DFT results

* monoclinic HfO2 (P21/c), Mg on Hf's site next to Ti on Hf's site, in its lowest form at each charge: DD-r²SCAN (remark: not checked against measurements) lowest principal value of the elastic dipole (positive if it expands the crystal) (charge 0) -13.8 eV, middle principal value of the elastic dipole (positive if it expands the crystal) (charge 0) -7.4 eV, highest principal value of the elastic dipole (positive if it expands the crystal) (charge 0) -2.8 eV